* Zr₈C₄O (P4̄m2): r2SCAN meta-GGA distance between the nearest zirconium and carbon atoms 2.21 Å, distance between the nearest zirconium and oxygen atoms 2.32 Å
* pyrochroite Mn(OH)2 (P-3m1): r2SCAN+U+rVV10 distance between the nearest oxygen and hydrogen atoms 0.96 Å, distance between the nearest manganese and oxygen atoms 2.20 Å
* PbCo₂(HPO₃)₃ (Cm): r2SCAN+U distance between the nearest hydrogen and phosphorus atoms 1.39 Å, distance between the nearest phosphorus and oxygen atoms 1.53 Å, distance between the nearest cobalt and oxygen atoms 2.04 Å, distance between the nearest lead and oxygen atoms 2.48 Å
* In3GaF6 (Fmmm): r2SCAN meta-GGA distance between the nearest gallium and fluorine atoms 1.89 Å, distance between the nearest indium and fluorine atoms 2.59 Å
* Tl₂SnF₆ (P3̄m1): r2SCAN meta-GGA distance between the nearest tin and fluorine atoms 1.98 Å, distance between the nearest thallium and fluorine atoms 2.87 Å
* Ca₅V₃O₁₂(O₂) (P6₃/m): r2SCAN meta-GGA distance between nearest oxygen atoms 1.31 Å, distance between the nearest vanadium and oxygen atoms 1.69 Å, distance between the nearest calcium and oxygen atoms 2.34 Å
* Cu₂CdGeTe₃S (Cm): r2SCAN+rVV10 distance between the nearest copper and sulfur atoms 2.27 Å, distance between the nearest germanium and sulfur atoms 2.30 Å, distance between the nearest copper and tellurium atoms 2.56 Å, distance between the nearest cadmium and sulfur atoms 2.58 Å
* Ba2Ca2As2O (I4/mmm): r2SCAN+rVV10 distance between the nearest calcium and oxygen atoms 2.35 Å, distance between the nearest barium and oxygen atoms 2.86 Å, distance between the nearest calcium and arsenic atoms 3.16 Å
* Mo₂BC (Cmcm): r2SCAN meta-GGA distance between nearest boron atoms 1.82 Å, distance between the nearest molybdenum and carbon atoms 2.08 Å
* Sm(HCO₂)₃ (R3m): r2SCAN meta-GGA distance between the nearest hydrogen and carbon atoms 1.10 Å, distance between the nearest carbon and oxygen atoms 1.25 Å, distance between the nearest samarium and oxygen atoms 2.42 Å
* CuAlTeS (Cc): r2SCAN meta-GGA distance between the nearest aluminum and sulfur atoms 2.29 Å, distance between the nearest copper and sulfur atoms 2.31 Å, distance between the nearest copper and tellurium atoms 2.59 Å
* 6H-RbZnF₃: r2SCAN meta-GGA distance between the nearest zinc and fluorine atoms 2.01 Å, distance between the nearest rubidium and fluorine atoms 2.90 Å